{"compound": "RuNiSi2", "space_group": "P21, #4", "method": "DFT-PBEsol", "remark": "without LO-TO splitting", "top zone-centre optical mode [1/cm]": 440}
{"compound": "Pb2HfSnO6", "space_group": "P4/mmm, #123", "method": "DFT (LDA)", "electron band mass [m_0]": 0.27}
{"compound": "SrZn2N2", "space_group": "P-3m1, #164", "method": "DFT-PBE", "remark": "without LO-TO splitting", "top zone-centre optical mode [1/cm]": 439}
{"compound": "ordered Zr0.5Ti0.5O2", "space_group": "P21/m, #11", "method": "DFT (LDA)", "remark": "doubtful: the cell's symmetry or starting geometry may have kept it from a lower structure", "electron band mass [m_0]": 1.19}
{"compound": "ordered In0.2Ga0.8As0.5Sb0.5", "space_group": "Cm, #8", "system": "under biaxial strain of +2% in the (001) plane, other dimensions fixed", "method": "PET-OMat-S (machine-learned potential)", "strain-induced change in total energy [meV/atom]": 7.736, "mean in-plane stress (negative in compression) [GPa]": 2.116}
{"compound": "CsAu3O2", "space_group": "P-3m1, #164", "method": "vdW-DF-cx", "remark": "doubtful: it relaxed to a cell whose proportions differ from the given one's by over 8%", "electron band mass [m_0]": 0.67}
{"compound": "Sr2GeMnO6", "space_group": "P-3m1", "method": "DFT-PBEsol", "remark": "not the ground state; without LO-TO splitting", "top zone-centre optical mode [1/cm]": 668}
{"compound": "AgCuAl", "space_group": "C2/m", "system": "+3% biaxial strain in the (001) plane", "method": "DFT-r2SCAN", "calculated band gap [eV]": 0.0}